Computed values

Within r2SCAN+U, Sr2ScWO6 (R-3) is found to have an average volume per atom of 13 A^3/atom.

The (10-11) surface of Hf3Nb2Ga3 (P63/mcm) was studied in r2SCAN, where its work function equals 3.7 eV.

Fe₂(C₂H₁₀N₂)(SO₄)₂F₂·2H₂O (No. 2) was studied in HSE06, where its computed electronic band gap equals 4.4 eV.

A neutral Fe-site vacancy (VFe) in Fe₂Pt (No. 139) was studied in r2SCAN, where its ΔM_tot per vacancy equals -2.4 Bohr magnetons.